r2SCAN predicts that an In atom (bonded to 5 O; 3.79 Å from the defect) at interstitial H (charge +1; as a hydroxyl; nearest metals Ga at 2.5 Å, In at 2.6 Å, In at 2.6 Å, In at 2.9 Å and In at 3.1 Å) in a-In–Ga–Zn–O with cation ratio In:Ga:Zn = 5:1:3 (remark: not checked against measurements; a learned potential made the glass; without the cell's charged background, about 0.2 eV higher per unit of positive charge; with the core hole its sign may differ) has an initial-state chemical shift of the In 1s binding energy from its mean in the defect-free film of 0.17 eV and an In 1s binding energy shift in the initial-state approximation, relative to the same atom without the defect of 0.01 eV. r2SCAN predicts that Ge at the coincidence interface of Cu(111) with N-terminated WC-type TaN(0001) (substituting for Cu 2.9 Å from the interface plane, one solute atom per 0.66 nm², matched at 4:3 surface cells, rotated by 30°, TaN strained by -0.6% and -0.6%) (remark: not checked against measurements; an idealized interface, with no sites tried inside the TaN) has a segregation energy relative to a substitutional site in bulk Cu (negative = favorable segregation) of 0.04 eV. r2SCAN predicts that a Ga atom (bonded to 5 O; 3.97 Å from the defect) at an O vacancy (charge +2; the missing O was bonded to 2 Ga and 1 Zn; nearest metals Zn at 2.2 Å, Ga at 2.9 Å, Ga at 3.4 Å, Ga at 3.4 Å and Zn at 3.4 Å) in amorphous GaZnO_x (Ga/Zn = 2/1) (remark: not checked against measurements; a learned potential made the glass; includes a lasting rearrangement of the glass; without the cell's charged background, about 0.2 eV higher per unit of positive charge; with the core hole its sign may differ) has an initial-state chemical shift of the Ga 1s binding energy from its mean in the defect-free film of 0.03 eV and a Ga 1s binding energy shift in the initial-state approximation, relative to the same atom without the defect of -0.43 eV. r2SCAN on HSE06 geometries gives the (Ca_Al–Li_Al) defect complex in w-AlN (charge -2, spin 1/2, about Cs symmetry, nucleus: Al with 4 N at 1.86 to 1.90 Å, 4.5 Å from the atom with the most spin, mean of 2 alike) (remark: the isotropic part lacks core polarization) an isotropic ²⁷Al HFCC of 3.30 MHz and a ²⁷Al dipolar hyperfine coupling b (A∥ = a_iso + 2b) of 1.13 MHz. ωB97M-V/SMD//B3LYP-D4 predicts that the third transition state for Si–N bond cleavage by aqueous H₃PO₄ in the silicon nitride cluster model Si(NH₂)₂(OH)-NHSiH₃ (no further explicit waters, etchant at 1 mol/L, associative path; at this point: H transfer) has a WBI of the Si–N bond to the leaving group of 0.59, a central Si atomic charge (IAO) of 1.77 e and a leaving N atom charge (IAO) of -1.09 e. HSE06-D3//r2SCAN+rVV10 gives AlEt3 adsorbed on bare GaN(10-10) (coverage 1.01 per nm², reacted: split into AlC2H5 (on Ga and N) and 2 × C2H5 (on Ga), 2 Al-C bonds opened) (remark: not checked against measurements; counts from the monomer, though the vapour can be largely dimers; other products may be lower) an adsorption energy with surface reaction, referenced to the gas-phase molecule (exothermic negative) of -4.04 eV. HSE06 gives an O atom (bonded to 2 Si at 1.63 to 1.70 Å with an angle of 148°; 2.2 Å from the defect's centre; 1.8 Å into the Si from the interface) at a Si vacancy (charge 0; 2.1 Å into the Si from the interface) in a stack of SiO₂/Si(001) at 1.5% biaxial tensile strain (remark: one small model of the interface; atoms move off their sites) a ground-state intrinsic atomic orbital (IAO) charge on the oxygen atom of -0.90 e. r2SCAN+rVV10 predicts that the etch step (*Si)2(*SiF)SiF + CF2(g) → (*Si)(*SiF)SiF-CF2-*Si (CF2 inserting into the Si-Si back bond) on silicon (100) surface in the 2×1 reconstruction with one fluorine atom at each end of every dimer (1.18 nm² cell) has a transition-state Si-C distance, shorter of the two bonds made of 1.90 Å, a Si-C distance at the TS (longer of the two bonds formed) of 2.50 Å and a scissile Si–Si bond length in the transition-state geometry of 2.60 Å. transition-state theory on RPBE//r2SCAN+rVV10 predicts that the etch step (*O)3Si(OH) + HF(g) + NH3(g) → (*O)2SiF(OH) + *OH + NH3(g) (HF breaking the Si-O back bond, with NH3 as the proton's relay) on (101̄0) α-quartz SiO₂ bearing 7.6 vicinal OH groups per nm² (1.31 nm² cell) (remark: r2SCAN+rVV10 missed its lab check on barriers; a higher saddle may lie on the way; a proton is already shared or passed in the adsorbed state) has a log₁₀[k(25 °C)/s⁻¹] for reaction from the adsorbed complex of -24.4 and a log₁₀[k(600 °C)/s⁻¹] for reaction from the adsorbed complex of 0.4. ωB97M-V/SMD//B3LYP-D4 gives wet-etch cleavage of the Si-C bond of SiF₃-CF₃ by HF₂⁻ in water (cluster stand-in for an as-deposited or plasma-exposed low-k film) (3 further explicit waters, etchant at 1 mol/L, associative path) (remark: this method missed its lab check; no saddle was found, so a constrained structure stands in for it) a Gibbs energy of activation Δ‡G for TS1 measured from the isolated reactants (formation of the Si-F bond, 25 °C) of 28.8 kJ/mol. HSE06 ΔSCF on r2SCAN+rVV10 geometries gives an F atom (bonded to Ti, and to Al of the surface; one of 3 alike) of intact adsorbed TiF4 on clean α-Al₂O₃(0001) surface (coverage 0.73 per nm²) (remark: its lab check passed, but had no case like this; partly dissociated, with a bond stretched by over 18%) a BE(F 1s) relative to E_vac of the surface prior to adsorption (single-line experimental calibration) of 691.17 eV. harmonic transition-state theory on r2SCAN+rVV10//rev-vdW-DF2 gives splitting of BH₂OC(CH₃)(CHC(CH₃)(O))* on Ru(101̄5) into co-product adsorbates acetylacetonate (acac*) and BH₂* (acac: acetylacetonate) (remark: the same calculation in rev-vdW-DF2 missed its lab check on barriers; a lower, chelated state may have been missed) a log10(kf/s⁻¹) at 200 °C of 7.1, a log10(kf/s⁻¹) at 300 °C of 8.3 and a log10(kf/s⁻¹) at 400 °C of 9.2.